C18H10Br2O2S2 (P2_1/c, No. 14) by rVV10 -> hole mass (harmonic mean over directions) 4.594 m_e
Co4Pt3 (Imm2) by DFT-r2SCAN -> net magnetic moment 1.26 μB per atom
Rb2SiH6 (Fm-3m, No. 225), biaxially strained by -2% in the (111) plane by DFT-PBEsol -> volume 13.6 Å³ per atom
Ga2Zn2O5 (P-3m1) by rev-vdW-DF2 (remark: without LO-TO splitting) -> highest zone-center phonon frequency 536 cm⁻¹
ordered NbTe0.25S1.75 (P3m1, No. 156) by r²SCAN+D3(BJ) -> computed band gap 0.00 eV
Fe5Co6Pb (Immm) by MACE-MPA-0 (machine-learned potential) -> formation energy 0.10 eV per atom
InNiSb (indium nickel antimonide) (F-43m, No. 216) by SevenNet-0 (machine-learned potential) -> volume 20.4 Å³ per atom
LiGaS2 (lithium gallium sulfide) (I-42d, No. 122) by vdW-DF3-opt2 -> hole mass (harmonic mean over directions) 0.587 m_e
ZrIrCo intermetallic (Imma, No. 74), biaxially strained by -0.5% in the (010) plane by DFT-r2SCAN -> lattice constant a 4.887 Å, lattice constant b 5.252 Å, lattice constant c 7.016 Å, density 12.63 g/cm³, mean distance to the nearest neighbour 2.605 Å, shortest distance from Co to its first shell of neighbours 2.443 Å
Ba3Pb2Si2 (barium lead silicide) (Immm, No. 71) by PET-OMat-S (machine-learned potential) -> volume 35.8 Å³ per atom
LiLuNiSi (lithium lutetium nickel silicide) (F-43m, No. 216) by DFT-r2SCAN -> mean electron effective mass 0.62 electron masses
VZrPt2S8 (vanadium zirconium platinum sulfide) (P3m1, No. 156) by r²SCAN+D3(BJ) -> lattice constant a 3.528 Å, lattice constant c 21.47 Å, density 5.660 g/cm³, mean distance to the nearest neighbour 2.428 Å, shortest distance from V to its first shell of neighbours 2.414 Å, longest distance from V to its first shell of neighbours 2.423 Å
NbMoSi2C4 (P3m1), P3m1 order with 20% unlike pairs by PET-OMat-S (machine-learned potential) -> formation energy 0.13 eV per atom
ordered ZnS0.6Se0.4 (R3m, No. 160) by DFT-PBEsol -> hole mass (harmonic mean over directions) 0.352 m_e
ordered In0.75Ga0.25N (R-3m, No. 166), pressure: 7.5 GPa by DFT-HSE06 -> computed smallest direct gap 1.851 eV
Cd2SnS3 (C2/m), C2/m order by DFT-r2SCAN -> computed band gap 0.32 eV
ordered Hg0.25Zn0.75S (P3m1, No. 156), +2% (0001) biaxial strain, out-of-plane dimension fixed by DFT-PBEsol (remark: without LO-TO splitting) -> highest zone-center phonon frequency 322 cm⁻¹
CoNiCuAl2 intermetallic (P3m1, No. 156), pressure: 3 GPa by DFT-PBEsol -> volume 12.7 Å³ per atom
CdIrF6 (cadmium iridium fluoride) (R-3, No. 148) by DFT-PBEsol -> formation energy -1.71 eV per atom
ordered Zr0.5Ti0.5SeS (P2/m, No. 10), biaxially strained by +0.75% in the (100) plane by SCAN+rVV10 -> computed smallest direct gap 0.511 eV
ordered NaIn0.5Al0.5Se2 (I-4, No. 82) by DD-PBE0 -> computed band gap 3.21 eV
Sr3PbCu2O6 (P1), C2 order by DFT-r2SCAN -> volume 14.6 Å³ per atom
ordered In0.75Al0.25P0.5Sb0.5 (P3m1, No. 156), biaxially strained by +0.5% in the (10-10) plane by PET-OMAD-S (machine-learned potential) -> volume 28.4 Å³ per atom
Ca2GeO4 (Ama2), on the lattice of Sr2GeO4 by DD-RSH-CAM -> computed smallest direct gap 6.283 eV